First-principles data

NbMoCu6 (P4/mmm) (on the lattice of NbMoAl6) was studied in SOGGA, where its calculated E_gap equals 0.00 eV.

Within PET-OMAD-S (machine-learned potential), Mg3ZnSn2O8 (R-3m, No. 166) (remark: without LO-TO splitting) is found to have a highest optical phonon frequency at Γ of 687 cm-1.

Y2CoNiSe6 (R-3, No. 148) was studied in PET-OMat-S (machine-learned potential), where its C44 equals 19.88 GPa, its highest Γ-point phonon frequency of the simulation cell equals 213.3 cm-1, its ν (Hill average) equals 0.360, its speed of sound (longitudinal, polycrystalline) equals 4.252 km/s, its transverse acoustic velocity vT in polycrystalline form equals 1.986 km/s and its Debye temperature ΘD from the average sound velocity equals 245.2 K.

AuLiCuPSe4 (I-4, No. 82) (uniaxially strained by +1% along [001]) was studied in PET-MAD-S 1.6 (machine-learned potential) (remark: without LO-TO splitting), where its highest optical phonon frequency at Γ equals 379 cm-1.

Within HSE06, PtZn3 (Pmm2, No. 25) (remark: without LO-TO splitting) is found to have a highest optical phonon frequency at Γ of 214 cm-1.

Within BEEF-vdW, Ba2AuAs (R-3m, No. 166) is found to have a lowest zone-center optical phonon frequency (negative if imaginary) of 47.13 cm-1.

Hf4AlB2Te (P-6m2, No. 187) was studied in TM, where its formation energy per atom equals -0.59 eV per atom.

Within PET-OMat-S (machine-learned potential), InGa6P5As2 (R3m, No. 160) is found to have a C44 of 35.64 GPa, a ν (Hill average) of 0.247, an empirical Vickers hardness estimate of 6.101 GPa, a speed of sound (longitudinal, polycrystalline) of 5.211 km/s, a transverse acoustic velocity vT in polycrystalline form of 3.021 km/s and a Debye temperature ΘD from the average sound velocity of 353.8 K.

Within GGA-PBEsol, Rb2PdHg2Cl8 (C2/m) (+2.25% shear strain between [010] and [001]) is found to have a strain energy per atom of -0.056 meV per atom and a shear stress τ of 0.019 GPa.

Within GGA-PBEsol, ordered Mg0.75Zn0.25O (P-6m2, No. 187) (+1.5% biaxial strain parallel to (0001), zero out-of-plane strain) is found to have a strain energy per atom of 4.054 meV per atom and a mean in-plane stress (negative in compression) of 4.314 GPa.

Ti2Mo2SSe7 (P3m1) was studied in rVV10, where its volume equals 21.7 Å³ per atom.

Within HSE06, Rb4Pd2Se3S (Cm, No. 8) is found to have a Hill shear modulus of 14.41 GPa, an E_VRH of 37.20 GPa, a highest Γ-point phonon frequency of the simulation cell of 288.7 cm-1, a formation energy referenced to the Immm phases of Rb2PdS2 and Rb2PdSe2 of 3.997 meV per atom, a ν (Hill average) of 0.291 and a speed of sound (longitudinal, polycrystalline) of 3.221 km/s.

Within r²SCAN, Heusler ScPd2Sn (+3% axial strain along [001] at fixed cross-section) is found to have a DOS near EF (about ±0.2 eV) of 0.464 states/eV per atom, a mean Fermi velocity ⟨vF⟩ of 5.206 10⁵ m/s, a direction-averaged Drude plasma frequency of 4.483 eV, an intraband plasma energy for polarisation parallel to the basal plane of 4.399 eV, an unscreened plasma frequency along c of 4.646 eV and a ρ × λ (directional average) of 14.12 10⁻¹⁶ Ω m².

As measured, CdSiAs2 (I-42d) has a band gap of 1.55 eV (chalcopyrite). chalcopyrite cadmium silicon arsenide (I-42d, No. 122) was studied in HSE06, where its calculated E_gap equals 1.43 eV.

Within GGA-PBEsol, RhPdO2 delafossite (uniaxially strained by -2% along [11-20]) is found to have a lowest zone-center optical phonon frequency (negative if imaginary) of 143.8 cm-1.

Within GGA-PBEsol, Mg2Hg2S3Se (P3m1, No. 156) (at the lattice parameters of Mg2Cd2S3Se) is found to have a lowest zone-center optical phonon frequency (negative if imaginary) of 20.27 cm-1.